Calculated properties

Task: estimate the MACE-MPA-0 (machine-learned potential) result for Ni4SiGe3 in Pm (-2.4% biaxial strain in the (100) plane).
Answer: energy difference ΔE with respect to the unstrained lattice 7.551 meV per atom and average in-plane stress (σxx + σyy)/2 (tensile > 0) -3.845 GPa

Q: What does PBE give for Y6Ni2Ga in Immm?
A: The ΔHf is -0.37 eV atom⁻¹.

Task: estimate the PBEsol result for rutile HfO2.
Answer: calculated direct band gap 3.654 eV
In the lab, HfO2 (phase not stated) shows a smallest direct gap of 5.9 eV.

Task: estimate the PET-OMAD-S (machine-learned potential) result for Y3ScIn2N6 in Pmmm (biaxially strained by +3% in the (001) plane).
Answer: energy difference ΔE with respect to the unstrained lattice 25.66 meV per atom and average in-plane stress (σxx + σyy)/2 (tensile > 0) 9.985 GPa

Task: estimate the MACE-MPA-0 (machine-learned potential) result for ThSbTe in P4/nmm (biaxially strained by +0.5% in the (001) plane).
Answer: volume 30.1 Å^3/atom

Q: What does GFN1-xTB (tight binding) give for In3Ga2P4As in R3m?
A: The volume is 24.7 Å^3/atom.

Q: What does PBEsol give for InGa2AlSe6 in R3 (biaxially strained by +1.6% in the (0001) plane) (remark: doubtful)?
A: The N(E) within ~0.2 eV of EF is 0.016 states/eV per atom.

Q: What does PBEsol give for CsB3C5 in Amm2?
A: The cell length a is 6.048 Å, the unit cell dimension b is 4.909 Å, the c-axis length is 9.537 Å, the mass per unit volume is 2.643 g/cm^3 and the nearest-neighbor distance averaged over all atoms is 1.658 Å.